Computed values

According to DFT (r2SCAN), inverse perovskite AuK₃O has an electron effective mass m* of 0.38 m0.